Calculated properties

L12 CuNi3 | revPBE | average electron speed at the Fermi level 2.701 10⁵ m/s | maximum atom-resolved spin moment 0.553 μB
SrZn2 (space group P6/mmm), at p = 3 GPa | DFT (r2SCAN) | average electron speed at the Fermi level 5.892 10⁵ m/s
L12 Ni3Pt (space group Pm-3m) | DFT (PBEsol) (remark: doubtful) | average electron speed at the Fermi level 2.358 10⁵ m/s
CuAl3 (space group Pm-3m) | DFT (PBE) (remark: doubtful) | average electron speed at the Fermi level 12.86 10⁵ m/s | Poisson's ratio (Voigt–Reuss–Hill average) 0.333 | longitudinal sound speed in the polycrystalline material 5.955 km s⁻¹
4H-gold | DFT (PBEsol) (remark: doubtful) | average electron speed at the Fermi level 12.93 10⁵ m/s
niobium-germanium (Nb3Ge) (space group Pm-3m) | DFT (PBEsol) (remark: doubtful) | average electron speed at the Fermi level 3.246 10⁵ m/s
Ti2SiGe (space group C2/m), under +5.4% shear between [001] and [010] | revTPSS (remark: doubtful) | average electron speed at the Fermi level 3.803 10⁵ m/s
Li2PdCd (space group Fm-3m), on the lattice of Li2PdAg | DFT (r2SCAN) (remark: doubtful) | average electron speed at the Fermi level 9.694 10⁵ m/s
YPtSn2 (space group P4/mmm) | DFT (PBEsol) (remark: doubtful) | average electron speed at the Fermi level 6.448 10⁵ m/s
NaIn3 (space group Pm-3m) | DFT (PBEsol) (remark: doubtful) | average electron speed at the Fermi level 10.06 10⁵ m/s
WNb2 (space group P-3m1), +1% biaxial strain in (0001), no Poisson relaxation | DFT (PBE) (remark: doubtful) | average electron speed at the Fermi level 4.598 10⁵ m/s
CuAuO2 (space group R-3m) | DFT (PBE) | average electron speed at the Fermi level 2.770 10⁵ m/s | spin polarisation in the vicinity of the Fermi level 11.15 % | maximum atom-resolved spin moment 0.530 μB
AgAs3 (space group Pm-3m) | DFT (r2SCAN) (remark: doubtful) | average electron speed at the Fermi level 7.098 10⁵ m/s
hafnium nitride (HfN) (space group P63/mmc), -2% (0001) biaxial strain | DFT (PBEsol) (remark: doubtful) | average electron speed at the Fermi level 5.192 10⁵ m/s
copper aluminum oxide (CuAlO2) (space group R3m) | TPSS | average electron speed at the Fermi level 1.244 10⁵ m/s
Ta2MoLi (space group Fm-3m), on the lattice of Ta2MoZn | WC (remark: doubtful) | average electron speed at the Fermi level 3.656 10⁵ m/s